DFT results

Crystal  System  Method  Remark  Result
gas-phase fragmentation of PHCl2⁺ to H⁺ and neutral PCl2  -  ωB97M-V//ωB97X-D3(BJ)  not checked against measurements  ΔE_diss(0 K) 6.87 eV
Ag3 cluster adsorbed on clean TiC(100)  no chemical reaction with the support  r²SCAN+rVV10  this method missed its lab check  energy of the heaped or upright form less the flat-lying form 0.06 eV
Σ19 (32-50)[0001] symmetric tilt grain boundary in hcp Zr  -  r²SCAN  not checked against measurements; r2SCAN puts another bulk phase lower; a lower structure may exist; may depend on the cell's size  work of separation from the relaxed surface energies of the pristine crystal 3.08 J/m^2
amorphous TiO2 with 4.1 OH/nm²  reaction HfCp(NMe2)3 → Hf(C5H5)(NMe2)2* + NMe2* (HfCp(NMe2)3 = (cyclopentadienyl)tris(dimethylamido)hafnium), supercell area of 1.46 nm²  optB88-vdW//r²SCAN+rVV10  not checked against measurements; one patch of a glass that a learned potential made  reaction energy with the products still adsorbed, referenced to the separated reactants -2.12 eV
rupture of the Hf–N bond of Hf(OH)3-NHHf(OH)3 (a molecular model of the oxidised surface of hafnium nitride) by the OH⁻ anion in water  3 extra explicit H2O, [etchant] = 1 M, hydrolysis pathway  ωB97M-V/C-PCM//B3LYP-D4  this method missed its lab check; includes the metal's uptake of water; the metal may hold too few waters; forms with a further bridge, which can be much lower, were left out  ΔG_RC relative to isolated reactants (T = 25 °C) -220.7 kJ mol⁻¹; activation free energy ΔG‡ for breaking the Hf-N bond at 25 °C (referenced to infinitely separated reactants) -174.5 kJ mol⁻¹; Gibbs free energy change from the separated reactants to the product complex at 25 °C -228.1 kJ mol⁻¹
an isolated pair of neutral Ti and Te atoms  lowest electronic state found  scalar-relativistic r²SCAN  -  E_HOMO at R = 2 Å -4.31 eV; E_HOMO at R = 2.2 Å -4.66 eV
Pca2₁ Hf0.5Zr0.5O2 with 9.38% Ge on the cation sites  zero stress, one Zr15Hf14Ge3O64 special quasirandom structure (SQS)  DFT-LDA  not checked against measurements; uncertain, as one strain is very soft  Hill-averaged bulk modulus 215 GPa; Hill-averaged shear modulus 97 GPa
bare (100) surface of TiN  ordered monolayer of the carboxylic acid C9H18O2 (R-COOH → RCOO* + ½ H2, R = octyl), coverage 3.74 molecules nm⁻², 1 per surface cell  rev-vdW-DF2  this kind of calculation missed its lab check; such tilts were far too large  chain tilt angle from the surface normal 49 degrees